First-principles data

(101) surface of α-cristobalite SiO2 with a single-silanol density of 4.9 nm⁻², C atom (in C2H5Cl3Mo; bonded to 2 H, C and Mo) of the adsorbed product of the step O-MoCl4* + BEt3 → O-MoEtCl3* + BEt2Cl (earlier: MoCl5 binds at O-H and loses Cl as HCl), surface concentration Γ = 0.61 nm⁻² | HSE06 ΔSCF on r2SCAN+rVV10 geometries (remark: not checked against measurements; the product may have lower forms) | core-level C 1s binding-energy shift (relative to C bonded to 3 H and C in gaseous BEt3) -0.28 eV